[r²SCAN+rVV10] (101) surface of α-cristobalite SiO2 with a single-silanol density of 4.9 nm⁻², etch step (*O)3Zr(OH) + HCl(g) → (*O)3ZrCl + H2O(g) (HCl replacing OH; Zr in place of the reacting Si atom), simulation cell of 1.63 nm² (remark: the saddle covers only a later part of the step; the saddle may be that of another motion): calculated transition-state bandgap of the thin slab with surface states = 5.79 eV